Simulation summary

Compound  System  Theory  Remark  Mean adsorption energy per O atom, O taken from gaseous H2O minus H2, negative if exothermic [eV]
a layer of atomic O on the Ru(0001) surface  15.7 O atoms/nm²  RPBE on rescaled rev-vdW-DF2 geometries  the same calculation in rev-vdW-DF2 missed its lab check on pure metals  0.49